Simulation summary

Crystal, Method, Remark, Result
Fm-3m LiI (110)/F-43m BeS (110) interface, r2SCAN+rVV10, -, interfacial work of separation 0.251 J m⁻²; minimum atom–atom distance between film and substrate 2.54 Å; potential step due to the interface dipole -0.440 eV
P6_3/mmc LiNbO2 (0001)/Pnma P2O5 (100) interface, r2SCAN+rVV10, -, interfacial work of separation 0.358 J m⁻²; minimum atom–atom distance between film and substrate 1.88 Å; potential step due to the interface dipole -1.96 eV
I4/mmm NbPd3 (112)/Pmc2_1 AlInN2 (010) [wurtzite (10-10)] interface, r2SCAN+rVV10, this method failed a lab check: work of separation, interfacial work of separation 3.32 J m⁻²
"Fd-3m Si(110) on Fm-3m K2Pt(110), fit 2", r2SCAN+rVV10, -, interfacial work of separation 1.72 J m⁻²; minimum atom–atom distance between film and substrate 2.36 Å; potential step due to the interface dipole 3.17 eV
"P-4m2 AlInP2 (001) [zincblende (100)]/Pm-3m SrTiO3 (100) interface, lattice match 3", r2SCAN+rVV10, -, interfacial work of separation 1.21 J m⁻²; minimum atom–atom distance between film and substrate 2.12 Å; potential step due to the interface dipole -0.216 eV
Fd-3m MgCu2 (110)/Imma MgB7 (010) interface, r2SCAN+rVV10, this method failed a lab check: work of separation, interfacial work of separation 2.58 J m⁻²
P6_3/mmc Zr (0001)/Fm-3m PbS (111) interface, r2SCAN+rVV10, this method failed a lab check: work of separation, interfacial work of separation 2.88 J m⁻²
"Fm-3m BaSe (100)/Fdd2 PtF4 (010) interface, lattice match 3", r2SCAN+rVV10, -, interfacial work of separation 1.40 J m⁻²; minimum atom–atom distance between film and substrate 2.50 Å; potential step due to the interface dipole -5.11 eV